Simulation summary

According to PBEsol, CdIn2SiO6 (space group R-3) has a bulk modulus of 158 GPa. At the GW (G₀W₀@PBE) level, Ba2BeN2 (space group I4/mmm) (uniaxially strained by -1.5% along [100]) shows a calculated band-gap energy of 1.53 eV. At the AM05 level, Ag3Al (space group P63/mmc) shows a density of electronic states g(E) within roughly 0.2 eV on either side of the Fermi level of 0.296 states/eV per atom. According to r2SCAN, Fe3Sn2Pb (space group P-6m2) has a density of electronic states g(E) within roughly 0.2 eV on either side of the Fermi level of 0.505 states/eV per atom, a DOS spin polarization near E_F of -16.19 % and a largest on-site spin moment of 2.715 μB. According to TASK, TePI (space group P3m1) has a directionally averaged hole effective mass (harmonic mean) of 0.434 mₑ. At the PBEsol level, CaCrMnP2 (space group I-4m2) (+1.5% biaxial strain in the (100) plane) shows a calculated band-gap energy of 0.00 eV. At the HSE06 level, SrAuZn2Ge (space group I4mm) (on the lattice of CaAuZn2Ge) shows a calculated band-gap energy of 0.00 eV. At the optB86b-vdW level, Hf3ZrB4 (space group Cm) shows a calculated band-gap energy of 0.00 eV.